## Si dangling bond (backed by two Ge and one Si) with added SH near the interface of HfO2/SiO2 on Si0.75Ge0.25(001) strained to Si, lower Si0.75Ge0.25 (001) face against SiO2, interface 4, 0.6 Å into Si0.75Ge0.25
HISS results
remark: one site in one model; the site was built around H, so may be tight; a lower structure may be missing; not checked against measurements
binding energy (positive if bound) relative to a free SH radical (charge 0 before and after): 2.20 eV
binding energy (positive if bound) relative to a free SH radical (Fermi level at the VBM of Si0.75Ge0.25): 2.20 eV
binding energy (positive if bound) relative to a free SH radical (Fermi level at mid-gap of Si0.75Ge0.25): 2.20 eV
binding energy (positive if bound) relative to a free SH radical (Fermi level at the CBM of Si0.75Ge0.25): 1.84 eV

## V_O–SH complex near the a-SiO2/a-InGaZnO4 interface (model 2), 1.2 Å into the a-InGaZnO4 from interface 1
r²SCAN results
remark: one site in one model; the passivant doesn't stay bonded at the defect; includes a wider rearrangement of the stack; not checked against measurements
binding energy (positive if bound) relative to a free SH radical (charge +1 before and after): 4.60 eV